uncovered Ru(0001) compared with hydroxyl-covered monoclinic ZrO$_2$($\bar{1}$11), bridging OH density 4.5 nm⁻², initial uptake of bis(ethylcyclopentadienyl)ruthenium after the inhibitor bis(dimethylamino)dimethylsilane (100 Pa; a full layer wherever it stays), p$_{precursor}$ = 10 Pa
functional: transition-state theory on r2SCAN+rVV10 (no better than guessing on published processes)
remark: this method missed its lab check on sticking probabilities; first steps on ideal surfaces, not a film's selectivity; this approach missed its lab check on selectivity; uptake on Ru(0001) is rough; uptake on ZrO2 may be too low
orders of magnitude by which uptake on Ru(0001) is faster than on ZrO$_2$ at 150 °C: 62.5
orders of magnitude by which uptake on Ru(0001) is faster than on ZrO$_2$ at 250 °C: 50.6